Calculated properties

crystal & space group & case & theory & remark & result \\
\hline
diamond cubic Si & Fd-3m & In on Si's site next to interstitial Co, charge 0, spin 1, about C3v symmetry, nucleus: Si with 4 Si at 2.34 to 2.37 Å, 4.53 Å from the atom with the most spin, mean of 6 alike & DD-PBE0 on HSE06 geometries & - & net spin on the atom (in its Voronoi cell) 0.012 electrons \\
monoclinic HfO$_2$ & - & F–Sr complex (FO–SrHf), charge 0, spin 1/2, on the O site with 3 Hf at a mean 2.08 Å, about C1 symmetry, nucleus: Sr with 1 F at 2.30 Å and 6 O at 2.31 to 2.47 Å, part of the defect, 2.37 Å from the atom with the most spin & HSE06 & this charge is never the stable one & net spin on the atom (in its Voronoi cell) 0.018 electrons; net s spin on the atom (in its PAW sphere) 0.008 electrons; net p spin on the atom (in its PAW sphere) 0.010 electrons; net d spin on the atom (in its PAW sphere) 0.010 electrons; net f spin on the atom (in its PAW sphere) 0.002 electrons \\
zinc blende Si$_{0.5}$Ge$_{0.5}$ & - & substitutional Tc on the Si site (TcSi), an ordered alloy, charge 0, spin 1/2, about D2d symmetry, nucleus: Si with 4 Ge at 2.40 Å, 7.84 Å from the atom with the most spin, mean of 4 alike & DD-PBE0 on HSE06 geometries & - & net spin on the atom (in its Voronoi cell) 0.002 electrons \\
4H-SiC & P6$_3$mc & Sc–vacancy complex (ScSi–VC), 4H polytype, charge -2, spin 1/2, on the hexagonal site of C and the quasi-cubic site of Si, about Cs symmetry, nucleus: Si with 4 C at 1.85 to 1.89 Å, 5.25 Å from the atom with the most spin, mean of 2 alike & HSE06 & - & net spin on the atom (in its Voronoi cell) 0.006 electrons; net s spin on the atom (in its PAW sphere) 0.001 electrons; net p spin on the atom (in its PAW sphere) 0.002 electrons; net d spin on the atom (in its PAW sphere) 0.001 electrons \\
A-type La$_2$O$_3$ & - & N–Si complex (NO–SiLa), charge +1, spin 1/2, on the O site with 6 La at a mean 2.73 Å, about Cs symmetry, nucleus: La with 6 O at 2.37 to 2.68 Å and 1 N at 2.69 Å, 2.69 Å from the atom with the most spin, mean of 2 alike & HSE06 & this charge is never the stable one & net spin on the atom (in its Voronoi cell) -0.002 electrons; net d spin on the atom (in its PAW sphere) -0.002 electrons \\
tetragonal HfSiO$_4$ & I4$_1$/amd & substitutional Ti on the Hf site (TiHf), charge -1, spin 1/2, about D2d symmetry, nucleus: Si with 4 O at 1.61 to 1.63 Å, 3.6 Å from the atom with the most spin, mean of 4 alike & HSE06 & - & net spin on the atom (in its Voronoi cell) 0.002 electrons; net d spin on the atom (in its PAW sphere) 0.001 electrons \\